Computed values

[r2SCAN+rVV10] clean AlAs (110), reaction Ga(C2H5)3(g) → Ga(C2H5)2* + C2H5* (dissociative adsorption; Ga(C2H5)2 goes to the As atom and C2H5 to the Al atom) at two bonded surface atoms (bare Al and bare As), 1.36 nm² cell: d_Ga-As (new bond, final state) = 2.41 Å, d_C-Al (new bond, final state) = 1.98 Å
[optB88-vdW//rev-vdW-DF2] reaction H2* → 2 H* on Si-terminated PtSi(011) (axes b < a < c) precovered with 15.8 Si per nm², 1.58 nm² cell (remark: the same calculation in rev-vdW-DF2 missed its lab check on clean surfaces' barriers; the search may have missed a lower arrangement of the layer; the clean surface was searched harder than the layer): change in transition-state energy from the clean surface, with both energies relative to the gas = 0.17 eV
[optB88-vdW on rev-vdW-DF2 geometries] bare TiN(100) surface, ordered monolayer of the phosphonic acid C11H25O4P (R-PO(OH)2 → RPO3H* + ½ H2, R = 11-hydroxyundecyl), 3.74 molecules per nm², 1 per cell (remark: this kind of calculation missed its lab check; such changes were mostly too negative; noisy by about 0.05 eV): work function shift relative to the uncoated surface = 1.09 eV
[r2SCAN+rVV10//rev-vdW-DF2] bond-breaking step CH3CHCH2N(CH3)CH3* → CH3CHCH2* + N(CH3)2* on the Al/Cu-terminated (101) slab of θ-CuAl2 (remark: the same calculation in rev-vdW-DF2 missed its lab check): barrier height from the adsorbed reactant to the transition state = 1.07 eV
[r2SCAN+rVV10] SiMe3(NMe2) adsorbed on GaN(0001), with three F for every four top Ga atoms, coverage 0.95 per nm², intact (remark: the slab has an unscreened polarization field; a bond of the surface opens): distortion energy of the surface on adsorption = 1.88 eV, energy cost of distorting the adsorbate from its free geometry to its adsorbed geometry = 0.84 eV, interaction energy between the deformed adsorbate and the deformed surface = -4.79 eV, nonlocal vdW term of the adsorption energy = -0.69 eV
[LAK on r2SCAN geometries] InAs (F-43m) with F on 3.12% of the As sites (5.6×10²⁰ cm⁻³), periodic array of neutral dopants, at the undoped r2SCAN+rVV10 lattice, site symmetry mm2, no spin-orbit coupling (remark: not checked against measurements; other states lie between the host-like edges): calculated dopant-induced band-gap change ΔEg between host-derived band edges = 0.313 eV
[HSE06] Si-I, substitutional Bi dopant next to a substitutional Au dopant, in its lowest form at each charge (remark: the spin is unsure): CTL (+1/0) referenced to the valence band edge, cell volume changed hydrostatically by -1.5% = 0.245 eV, CTL (+1/0) referenced to the valence band edge, cell volume changed hydrostatically by +1.5% = 0.255 eV, ε(+1/0) − E_VBM at -2% (001) biaxial strain, lowest-energy orientation = 0.254 eV, ε(+1/0) − E_VBM at +2% (001) biaxial strain, lowest-energy orientation = 0.040 eV, ε(+1/0) − E_VBM for the lowest-energy orientation under [110] uniaxial stress at -1% strain = 0.162 eV, ε(+1/0) − E_VBM for the lowest-energy orientation under [110] uniaxial stress at +1% strain = 0.185 eV
[r2SCAN on HSE06 geometries] cubic BN in F-43m, Cr substituting for B, charge -2, spin 5/2, about Td symmetry, nucleus: Cr with 4 N at 1.88 Å, part of the defect and with the most spin (remark: not checked against measurements): ⁵³Cr quadrupolar coupling constant CQ = 0.00 MHz
[r2SCAN+rVV10] polar orthorhombic ZrO2 (S.G. 29, Pca21), 1.56% O site vacancies, uncompensated, (111) film at 0% biaxial strain, Zr32O63 cell, uniform polarization reversal with the polar and spacer layers swapping roles: transition-state volume per cation = 33.91 Å³, calculated bandgap (at the transition state) = 1.60 eV
[HSE06] sphalerite (ZnS), Sn substituting for Zn, in its lowest form at each charge (remark: not checked against measurements): hydrostatic strain-induced shift in formation energy for charge state q = +2 at ΔV/V = -1.5%, with EF at the valence band maximum = 136 meV, hydrostatic strain-induced shift in formation energy for charge state q = +2 at ΔV/V = +1.5%, with EF at the valence band maximum = -132 meV, ΔE_form (-2% biaxial strain, (001) plane, q = +2, EF at VBM) = 258 meV, ΔE_form (+2% biaxial strain, (001) plane, q = +2, EF at VBM) = 40 meV, ΔEf (q = +2, EF = E_VBM) at -1% strain under uniaxial stress along [110] = 121 meV, ΔEf (q = +2, EF = E_VBM) at +1% strain under uniaxial stress along [110] = 13 meV
[PBEsol on rescaled r2SCAN geometries] TaSi2 in P6222, interstitial B, under 1 bar each of B2H6 and H2, if no compound forms (remark: not checked against measurements): common logarithm of the equilibrium B-to-host atom ratio in solid solution at 100 °C = -14.8, common logarithm of the equilibrium B-to-host atom ratio in solid solution at 400 °C = -6.2, common logarithm of the equilibrium B-to-host atom ratio in solid solution at 800 °C = -2.1
[transition-state theory with Eckart tunneling on r2SCAN-D4//ωB97X-D3(BJ)] the gas-phase ligand exchange Ni(acac)2 + SiCl4 → Ni(acac)Cl + SiCl3OC(CH3)(CHC(CH3)(O)), acac: acetylacetonate (remark: not checked against measurements; a ground state's spin is unsure; overstated, as the saddle lies below the reactants): decadic logarithm of the reaction rate constant in cm³ per molecule per second at 100 °C in the high-pressure limit = -16.9, decadic logarithm of the reaction rate constant in cm³ per molecule per second at 200 °C in the high-pressure limit = -16.7, decadic logarithm of the reaction rate constant in cm³ per molecule per second at 300 °C in the high-pressure limit = -16.5, decadic logarithm of the reaction rate constant in cm³ per molecule per second at 400 °C in the high-pressure limit = -16.4
[HSE06 ΔSCF on r2SCAN+rVV10 geometries] AlN(10-10) fully covered with Al-NH2 and N-H groups (one NH2 per top Al, one H per top N), Ti atom (in Cl3Ti; bonded to 3 Cl, and to 2 N of the surface) of the adsorbed product of the step N-H* + TiCl4 → N-TiCl3* + HCl, coverage 1.08 per nm² (remark: not checked against measurements; the product may have lower forms; less sure for a transition metal in a compound): Ti 2p3/2 binding energy shift relative to Ti bonded to 4 Cl in gas-phase TiCl4 = -5.34 eV
[PBEsol on HSE06 geometries] monoclinic ZrO2 in P21/c, Be on Zr's site, charge -1, spin 1/2, about C1 symmetry, nucleus: Zr with 7 O at 2.05 to 2.21 Å, 2.2 Å from the atom with the most spin (remark: this charge is never the stable one; the isotropic part lacks core polarization): ⁹¹Zr anisotropic hyperfine coupling constant b (A∥ = a + 2b) = -0.87 MHz
[HSE06 + transition-state theory with a kT/h prefactor] Si DB backed by three Si atoms near the Si(001)/Al2O3 interface, 0.9 Å into the Si from interface 1, the upper (001) face of Si against Al2O3, total charge +1, reaction: Si-H → bare Si + H in a nearby bond (remark: one path at one site in one model; the products have a lower arrangement; this method missed its lab check): log10 of the ZPE-corrected reverse rate constant in s⁻¹ at 125 °C = 8.1, log10 of the ZPE-corrected reverse rate constant in s⁻¹ at 400 °C = 10.3
[r2SCAN+rVV10] Nd-substituted polar orthorhombic HfO2 with Nd on 6.25% of cation sites and 1.56% of the O sites vacant to compensate it, clamped to the polar phase's (111) plane at +2% biaxial strain, in its own lowest orientation, one quasi-random Hf30Nd2O63 cell (remark: not checked against measurements): relative energy (polar Pca2_1 film = 0) = 0.0 meV per formula unit